Calculated properties

[MS2] MnS2 (Fd-3m): density of states within about 0.4 eV of the Fermi level = 0.180 states/eV per atom, largest spin moment on one atom = 2.840 μB; vs measured: MnS2 (Pa-3): ordered moment 5 μB (for Mn, 4.2 K)
[HSE] orthorhombic FeS₂, (010) surface, 10.8 Å thick (remark: doubtful): calculated smallest direct gap = 1.784 eV
[LDA] MoSeTe (P6₃mc), two-dimensional crystal, 3-layer slab (remark: doubtful): electron affinity = 3.69 eV
[LDA] W4GeSi7 (Amm2): density of states within about 0.4 eV of the Fermi level = 0.145 states/eV per atom
[HSE06@PBE] InGaPAs (P3m1), (11-20) surface, 8.3 Å thick: ionization energy = 5.63 eV
[r²SCAN] HfMoN₂ (P-6m2): density of states within about 0.4 eV of the Fermi level = 0.261 states/eV per atom
[PBE+D3(BJ)] ordered In₀.₅Ga₀.₅S (P-3m1), two-dimensional crystal, 3-layer slab (remark: doubtful): ionization energy = 6.13 eV
[GGA-PBEsol] ordered Mg₀.₅Zn₀.₅Cl₂ (Pc) (remark: doubtful): hole mass (harmonic mean over directions) = 1.565 m_e
[GGA-PBE] Si₃CGe₂ (P3m1), neutral F in an interstitial position (Fᵢ), vs. pure elements, 24 atoms/cell (remark: doubtful: it includes the strain energy of another functional's geometry): formation energy = -2.40 eV
[r²SCAN] GaAlNAs (P3m1), (11-20) surface, 7.0 Å thick: electron affinity = 3.77 eV
[MS2] Ta₄CN (P2₁/m) (remark: doubtful: it includes the strain energy of another functional's geometry): formation energy = -0.72 eV per atom
[GGA-PBE] WVO4 (Cmmm), (100) surface, 13.3 Å film: work function = 4.65 eV
[GGA-PBE] BiSbSe₂Te, two-dimensional crystal: ionization energy = 5.51 eV
[GGA-PBEsol] Cd4MnS5 (Cm), neutral S vacancy (site 1 of 5), 30-atom cell, from the pure elements: formation energy = 2.69 eV
[GGA-PBE] GaTe, neutral Te antisite on the Ga site (Te_{Ga}) in a sheet, +2.4% in-plane biaxial strain, 36-atom supercell: work function = 4.58 eV
[GGA-PBE] GeSiO4 (C2221), (110) surface, 10.0 Å film: ionization energy = 8.12 eV